harmonic transition-state theory on rev-vdW-DF2 gives the MoO₂Br₂ + SiCl₃ → MoO₂Br + SiBrCl₃ reaction with all species adsorbed on the Si-terminated (112) surface of the tetragonal phase of MoSi₂ (remark: this method missed its lab check on barriers; the surface itself rearranges; further bonds break past the saddle) a log₁₀(k_−1/s⁻¹), reverse step, per site with θ = 1 for each reacting adsorbate, T = 300 °C of 9.3. harmonic transition-state theory on optB88-vdW//rev-vdW-DF2 gives the reaction Al(CH3CH(CH2)CH3)(acac)* → Al(CH3CH(CH2)CH3)* + acac* on Al-terminated θ-CuAl2(001) (acac: acetylacetonate) (remark: the same calculation in rev-vdW-DF2 missed its lab check on barriers; the surface itself rearranges; DFT didn't follow the whole path) a log₁₀(k_−1/s⁻¹), reverse step, per site with θ = 1 for each reacting adsorbate, T = 300 °C of 9.5. harmonic transition-state theory on rev-vdW-DF2 gives the surface reaction Mo(HF)NF₂(ads) → MoNF₂(ads) + HF(ads) on Mo/N-terminated β-Mo₂N(001) (remark: this method missed its lab check on barriers; a lower minimum than the products' lies just after the saddle) a log₁₀(k_−1/s⁻¹), reverse step, per site with θ = 1 for each reacting adsorbate, T = 300 °C of 10.7. harmonic transition-state theory on r2SCAN+rVV10//rev-vdW-DF2 gives Si₂H₆* dissociation to 2 SiH₃* on Mo(110) pre-covered with 10.7 F atoms/nm² (surface cell area 1.12 nm²) (remark: the same calculation in rev-vdW-DF2 missed its lab check on clean surfaces' barriers; the layer rearranges into a higher form than its reference, and a lower one may exist; an adsorbed state may be short-lived; the layer has a lower arrangement that the search missed; only an estimate, as no saddle converged; further bonds break past the saddle) a log₁₀(k_−1/s⁻¹), reverse step, per site with θ = 1 for each reacting adsorbate, T = 300 °C of -17.3. harmonic transition-state theory on optB88-vdW//rev-vdW-DF2 predicts that the reaction Si2Cl6* → SiCl2SiCl3* + Cl* on Si-terminated CoSi2(111) precovered with 2.7 Co per nm² (1.12 nm² cell) (remark: the same calculation in rev-vdW-DF2 missed its lab check on clean surfaces' barriers; an adsorbate has partly split; DFT didn't follow the whole path; the saddle is mainly another motion than the bond's breaking) has a log₁₀(k_−1/s⁻¹), reverse step, per site with θ = 1 for each reacting adsorbate, T = 300 °C of -2.1. harmonic transition-state theory on r2SCAN+rVV10//rev-vdW-DF2 predicts that Ti(CH₃)Cl₃* dissociation into Ti(CH₃)Cl₂* and Cl* on the Si-terminated C49-TiSi₂(021) surface (a < c < b) (remark: the same calculation in rev-vdW-DF2 missed its lab check on barriers; the surface itself rearranges; DFT didn't follow the whole path) has a log₁₀(k_−1/s⁻¹), reverse step, per site with θ = 1 for each reacting adsorbate, T = 300 °C of -0.2. harmonic transition-state theory on RPBE//rev-vdW-DF2 predicts that conversion of the ring species cyclo[CH(CH₂CH₃)CH₂CH₂CH₂CH₂]* to cyclo[C(CH₂CH₃)CH₂CH₂CH₂CH₂]* with release of H* onto Ir(111) (remark: further bonds break past the saddle) has a log₁₀(k_−1/s⁻¹), reverse step, per site with θ = 1 for each reacting adsorbate, T = 300 °C of 11.2 and a base-10 logarithm of the reactive sticking coefficient at 300 °C of -13.9. harmonic transition-state theory on optB88-vdW//rev-vdW-DF2 gives the bond scission of adsorbed AlH₂Cl that gives AlHCl* and H* on ruthenium (0001) (remark: the same calculation in rev-vdW-DF2 missed its lab check on barriers) a log₁₀(k_−1/s⁻¹), reverse step, per site with θ = 1 for each reacting adsorbate, T = 300 °C of 12.7 and a base-10 logarithm of the reactive sticking coefficient at 300 °C of 0.0. harmonic transition-state theory on rev-vdW-DF2 gives the surface reaction AlFI_ads → AlF_ads + I_ads on CoAl(110), Al/Co termination (remark: this method missed its lab check on barriers) a log₁₀(k_−1/s⁻¹), reverse step, per site with θ = 1 for each reacting adsorbate, T = 300 °C of 9.6. harmonic transition-state theory on r2SCAN+rVV10//rev-vdW-DF2 predicts that CH₃C(O)CHC(CH₂)O(ads) → CH₃C(O)CHCCH₂(ads) + O(ads) on Si-terminated PtSi(011) (axes b < a < c) (remark: the same calculation in rev-vdW-DF2 missed its lab check on barriers; the surface itself rearranges) has a log₁₀(k_−1/s⁻¹), reverse step, per site with θ = 1 for each reacting adsorbate, T = 300 °C of 2.5. harmonic transition-state theory on rev-vdW-DF2 predicts that the reaction Ti(N(CH3)2)* + H* → Ti* + HN(CH3)2* on Al-terminated Al3Ti(110) (remark: this method missed its lab check on barriers) has a log₁₀(k_−1/s⁻¹), reverse step, per site with θ = 1 for each reacting adsorbate, T = 300 °C of 6.3. harmonic transition-state theory on r2SCAN+rVV10//rev-vdW-DF2 gives the reaction Ta(CH2)(CH3)2Cl2* → Ta(CH3)2Cl2* + CH2* on Si-terminated TaSi2(10-12) (remark: the same calculation in rev-vdW-DF2 missed its lab check on barriers; the surface itself rearranges; the barrier may be far too high, as the path may not begin at the reactant's lowest pose) a log₁₀(k_−1/s⁻¹), reverse step, per site with θ = 1 for each reacting adsorbate, T = 300 °C of 0.4. harmonic transition-state theory on r2SCAN+rVV10//rev-vdW-DF2 predicts that the bond scission of adsorbed AlH₂ that gives AlH* and H* on rhodium (111) (remark: the same calculation in rev-vdW-DF2 missed its lab check on barriers; the slab's lower magnetic state isn't used) has a log₁₀(k_−1/s⁻¹), reverse step, per site with θ = 1 for each reacting adsorbate, T = 300 °C of 12.8. harmonic transition-state theory on r2SCAN+rVV10//rev-vdW-DF2 predicts that the reaction Al(CH3)3Cl* + TiCl3* → Al(CH3)2Cl* + Ti(CH3)Cl3* on Al-terminated γ-TiAl(110) (remark: the same calculation in rev-vdW-DF2 missed its lab check on barriers; the saddle is only one stage's, and another may be higher; DFT didn't follow the whole path; the slab's lower magnetic state isn't used) has a log₁₀(k_−1/s⁻¹), reverse step, per site with θ = 1 for each reacting adsorbate, T = 300 °C of 4.2. harmonic transition-state theory on RPBE//rev-vdW-DF2 predicts that *Al(CH₃O)I → *AlI + *CH₃O on the Al-terminated (110) facet of Al₃Ta (remark: the surface itself rearranges; the saddle has no imaginary mode on a rigid slab) has a log₁₀(k_−1/s⁻¹), reverse step, per site with θ = 1 for each reacting adsorbate, T = 300 °C of 12.3. harmonic transition-state theory on r2SCAN+rVV10//rev-vdW-DF2 gives *SiHOCH(CH₂N(CH₃)₂)(CH₃) → *SiOCH(CH₂N(CH₃)₂)(CH₃) + *H on NiSi(111) (Ni/Si-term.) (remark: the same calculation in rev-vdW-DF2 missed its lab check on barriers; the saddle has no imaginary mode on a rigid slab) a log₁₀(k_−1/s⁻¹), reverse step, per site with θ = 1 for each reacting adsorbate, T = 300 °C of -0.7.